Calculated properties

r2SCAN on r2SCAN+rVV10 geometries run on bare (110)-oriented molybdenum surface, adsorbed product of the step Pt(MeCp)Me3 → Pt(MeCp)Me2* + Me*, surface concentration Γ = 0.89 nm⁻² (remark: the product may have lower forms) finished: work function Φ of the adsorbate/substrate system = 3.76 eV
r2SCAN on r2SCAN+rVV10 geometries run on bare (111)-oriented iridium surface, reacted SiH2 (split into SiH (on Ir) and H (on Ir)), surface concentration Γ = 0.98 nm⁻² (remark: other products may be lower) finished: work function Φ of the adsorbate/substrate system = 5.15 eV
r2SCAN on r2SCAN+rVV10 geometries run on bare TiN(100) surface, reacted HF (split into F (on Ti) and H (on Ti)), surface concentration Γ = 0.86 nm⁻² (remark: other products may be lower) finished: work function Φ of the adsorbate/substrate system = 3.74 eV
r2SCAN on r2SCAN+rVV10 geometries run on bare NiSi(010), in the setting Pnma, whose b is the shortest axis, reacted HI (split into I (on Si) and H (on Si)), coverage 0.89 per nm² (remark: the thin slab distorts; the surface is metastable, as it has a lower form; other products may be lower) finished: work function Φ of the adsorbate/substrate system = 4.90 eV
r2SCAN on r2SCAN+rVV10 geometries run on bare (111)-oriented rhodium surface, reacted NF3 (split into N (on Rh) and 3 × F (on Rh)), surface concentration Γ = 1.01 nm⁻² (remark: other products may be lower) finished: work function Φ of the adsorbate/substrate system = 5.93 eV
r2SCAN on r2SCAN+rVV10 geometries run on bare RuAl(110) surface, reacted MoO2Cl2 (split into Cl2MoO (on Al and Ru) and O (on Al and Ru)), surface concentration Γ = 1.00 nm⁻² (remark: other products may be lower) finished: work function Φ of the adsorbate/substrate system = 5.18 eV
r2SCAN on r2SCAN+rVV10 geometries run on bare Pt(111), reacted SiMe3Cl (split into C3H9Si (on Pt) and Cl (on Pt)), coverage 0.94 per nm² (remark: other products may be lower) finished: work function Φ of the adsorbate/substrate system = 5.13 eV
r2SCAN on r2SCAN+rVV10 geometries run on bare CoSi2(111), ending in a Si-Co-Si trilayer, reacted COS (split into CO (on Co) and S (on Co and Si)), coverage 0.91 per nm² (remark: other products may be lower) finished: work function Φ of the adsorbate/substrate system = 5.39 eV
r2SCAN on r2SCAN+rVV10 geometries run on H/Ru(0001) (1 ML, fcc hollow), reacted acetone (turned into C3H7O (with H from the slab, on Ru)), surface concentration Γ = 0.99 nm⁻² (remark: other products may be lower) finished: work function Φ of the adsorbate/substrate system = 4.25 eV
r2SCAN on r2SCAN+rVV10 geometries run on bare (110)-oriented tungsten surface, intact adsorbed HfCl4, surface concentration Γ = 0.88 nm⁻² finished: work function Φ of the adsorbate/substrate system = 5.15 eV
r2SCAN on r2SCAN+rVV10 geometries run on bare NiAl(110) surface, intact adsorbed MoOCl4, surface concentration Γ = 1.08 nm⁻² (remark: may be in another magnetic state; at best metastable, as a reacted form is lower) finished: work function Φ of the adsorbate/substrate system = 5.64 eV
r2SCAN on r2SCAN+rVV10 geometries run on bare TiSi₂ (001) substrate (C54 phase), reacted HCl (split into Cl (on Ti) and H (on Si and Ti)), surface concentration Γ = 0.64 nm⁻² (remark: the thin slab distorts; the surface is metastable, as it has a lower form; includes a rearrangement of the slab; other products may be lower) finished: work function Φ of the adsorbate/substrate system = 4.34 eV
r2SCAN on r2SCAN+rVV10 geometries run on bare (111)-oriented copper surface, adsorbed product of the step aniline → NHPh* + H* (aniline dissociates at a bond to H), surface concentration Γ = 1.14 nm⁻² (remark: the product may have lower forms) finished: work function Φ of the adsorbate/substrate system = 3.99 eV
r2SCAN on r2SCAN+rVV10 geometries run on bare (0001)-oriented cobalt surface, adsorbed product of the step MoCl4* → MoCl3* + Cl* (earlier: MoCl5 dissociates at its bond to Cl), surface concentration Γ = 1.19 nm⁻² (remark: the product may have lower forms) finished: work function Φ of the adsorbate/substrate system = 5.04 eV